## ZrRuRhGa in F-43m, cubic, substitutional W on the Zr site, 1/8 substitution
MS-B86bl results
remark: doubtful: it includes the strain energy of another functional's geometry
energy of substitution: 2.66 eV

## Pt₂Si in I4/mmm, tetragonal, substitutional Zr on the Pt site, 1/16 substitution
r2SCAN results
a: 4.063 Å
c lattice constant: 5.747 Å
doped-site bond distance d_avg, averaged over the 10 nearest neighbours: 2.778 Å
atomic volume change ΔΩ/Ω0: 2.351 %

## AgZn₄(001) in Immm, orthorhombic, 6.8 Å thick
LDA results
electronic density of states near the Fermi level (within about 0.2 eV): 0.361 states/eV per atom

## Ag₂ZnAsSe₂S₂ in C2, monoclinic
PBEsol results
E_f: -0.16 eV per atom

## Na₂ZnPH in P2₁/m, monoclinic
PBEsol results
Debye temperature from elastic wave velocities: 362.0 K

## Pt₃Cu(10-10) in R-3m, rhombohedral, 4.7 Å thick
HSE06 results
calculated energy band gap: 0.00 eV

## Rb₂RhF₆ in P-3m1, trigonal
r2SCAN results
a: 5.914 Å
c lattice constant: 4.780 Å
D_calc: 4.449 g/cc
mean nearest-neighbour distance: 2.152 Å
minimum distance between any two atoms: 1.922 Å
experimental value: a = 5.9, c = 4.8 Å (trigonal)

## InAs
HSE06 results
calculated widest DOS gap near the Fermi level EF: 0.372 eV
calculated energy of the lowest unoccupied state relative to the highest occupied state: 0.372 eV
experimental value: band gap 0.35 eV (bulk)

## Hf₂VTa₂C₅ in Cm, monoclinic
r2SCAN results
electronic density of states near the Fermi level (within about 0.4 eV): 0.307 states/eV per atom

## BN in F-43m, cubic, substitutional Co on the B site, 6.25% Co doping
PBEsol results
net μ_spin per cell: 2 μB
largest local magnetic moment (spin contribution): 1.294 μB

## α-Cu3V2O8 in P-1, Al substituting for Cu (4-fold site), 1 in 6
r2SCAN results
net μ_spin per cell: 4 μB
largest local magnetic moment (spin contribution): 0.637 μB

## Rb₂K₂BeAs₂, (11-20)-oriented slab, ~8 Å thick, indexed on the ordered crystal's axes, outermost Be replaced by Fe
r2SCAN results
EA: 2.10 eV

## CaPt2Ga2 in P4/nmm, neutral Pt-on-Ca antisite, 30-atom cell
PBEsol results
electronic density of states near the Fermi level (within about 0.4 eV): 0.385 states/eV per atom

## Li₂BaAs₂(100) in I4/mmm, tetragonal, 6.7 Å thick
r2SCAN results
calculated energy band gap: 0.36 eV

## SrCaMg₄Al₄N₈ in P1, triclinic
PBEsol results
me*: 0.28 m_0

## Bi₃InTe₆ in Cm, monoclinic
rVV10 results
a: 7.711 Å
cell length b: 4.491 Å
c lattice constant: 20.55 Å